DFT results

Q: What does LDA give for orthorhombic ordered Sn0.5Ge0.5O2 in Cmmm, orthorhombic (+3% uniaxial strain along [100])?
A: The elastic strain energy is 10.37 meV per atom and the axial stress under uniaxial loading (tensile positive) is 10.36 GPa.

Q: What does PBE give for wurtzite ZnSe in P63mc (-1.2% biaxial strain in the (10-10) plane)?
A: The elastic strain energy is 2.419 meV per atom and the avg. in-plane stress (+ = tension) is -1.296 GPa.

Q: What does MACE-MPA-0 (machine-learned potential) give for monoclinic ordered PdTe0.5Se1.5 in P2_1, monoclinic (-2.25% biaxial strain in the (010) plane)?
A: The elastic strain energy is 5.286 meV per atom and the avg. in-plane stress (+ = tension) is -1.536 GPa.

Q: What does LDA give for hexagonal InAlS3 in P6_3/mmc, hexagonal (+1% uniaxial strain along [11-20])?
A: The elastic strain energy is 0.387 meV per atom and the axial stress under uniaxial loading (tensile positive) is 0.613 GPa.

Q: What does LDA give for tetragonal Sr2HfSnO6 in P4/m, tetragonal (+2% biaxial strain in the (001) plane, other dimensions held)?
A: The elastic strain energy is 12.02 meV per atom and the avg. in-plane stress (+ = tension) is 6.999 GPa.

Task: estimate the MACE-MPA-0 (machine-learned potential) result for cubic ordered Hf0.5Zr0.5W2 in F-43m, cubic (+4.5% biaxial strain in the (001) plane).
Answer: elastic strain energy 69.23 meV per atom and avg. in-plane stress (+ = tension) 12.52 GPa

Task: estimate the GFN1-xTB (tight binding) result for orthorhombic BAl3As4 in Amm2, orthorhombic (+3% biaxial strain in the (100) plane).
Answer: elastic strain energy 16.29 meV per atom and avg. in-plane stress (+ = tension) 4.289 GPa

Task: estimate the PBEsol result for hexagonal diamond Si (-1.2% uniaxial strain along [1-100]).
Answer: elastic strain energy 1.538 meV per atom and axial stress under uniaxial loading (tensile positive) -2.012 GPa

Q: What does MACE-MPA-0+D3(BJ) (machine-learned potential) give for Ga5AlAs6 in Cm (+1.5% biaxial strain in the (001) plane)?
A: The elastic strain energy is 4.939 meV per atom and the avg. in-plane stress (+ = tension) is 2.249 GPa.

Task: estimate the AM05 result for an isolated sheet of InSe (+1% biaxial strain in its plane).
Answer: elastic strain energy 1.388 meV per atom and avg. in-plane σ2D (tension > 0) 0.613 N/m

Task: estimate the PBE result for rhombohedral ordered Sc0.6Al0.4N in R-3m, rhombohedral (-1% biaxial strain in the (11-20) plane).
Answer: elastic strain energy 3.312 meV per atom and avg. in-plane stress (+ = tension) -5.045 GPa

Q: What does PET-MAD-S 1.6 (machine-learned potential) give for Ba2YNbO6 in Fm-3m (+0.75% biaxial strain in the (001) plane)?
A: The elastic strain energy is 1.602 meV per atom and the avg. in-plane stress (+ = tension) is 2.251 GPa.

Q: What does PBEsol give for trigonal ordered W0.5Mo0.5N in P-3m1, trigonal (+2% biaxial strain in the (10-10) plane, other dimensions held) (remark: doubtful)?
A: The elastic strain energy is 22.52 meV per atom.

Q: What does rigid-ion Morse (force field) give for orthorhombic BaTiO3 (+1.2% biaxial strain in the (001) plane) (remark: doubtful)?
A: The elastic strain energy is 3.889 meV per atom and the avg. in-plane stress (+ = tension) is 3.977 GPa.

Q: What does r2SCAN give for rhombohedral ordered AlP0.5As0.5 in R3m, rhombohedral (+4.5% biaxial strain in the (0001) plane)?
A: The elastic strain energy is 46.79 meV per atom and the avg. in-plane stress (+ = tension) is 7.202 GPa.

Task: estimate the PET-OMAD-S (machine-learned potential) result for rhombohedral InGa6Sb7 in R3m, rhombohedral (+2% uniaxial strain along [11-20]).
Answer: elastic strain energy 2.266 meV per atom and axial stress under uniaxial loading (tensile positive) 1.241 GPa